First-principles data

| compound | system | functional | remark | result |
|---|---|---|---|---|
| a-Ga-Zn-O (cation ratio Ga:Zn = 2:1) | Zn atom (neighbours O at 1.87, 1.91, 1.94 and 2.14 Å; nearest metal Ga at 2.76 Å), defect-free, melt-quenched sample 4 | r²SCAN | not checked against measurements; a learned potential made the glass | initial-state Zn 1s binding-energy shift (relative to its element's mean in the defect-free film) 0.33 eV |
| Al on the Ru site at the coincidence interface between RuAl(110) and O-terminated α-quartz SiO2(0001) | Γ = 1/1.26 nm⁻² (antisite atoms), 10:6 surface-cell registry, azimuthal rotation 0°, SiO2 strained 1.1% and -1% | r²SCAN | not checked against measurements; an idealized interface, with no sites tried inside the SiO2; the partner has distorted; the host has moments that may be an artifact; the interface was relaxed in a higher electronic state; the conductor would break within itself first; the fracture surfaces are metastable; the bare oxygen-rich face may have a lower form | free-surface segregation energy from a substitutional site in bulk RuAl (negative if bound) (antisite atom on the RuAl fracture surface) -1.95 eV |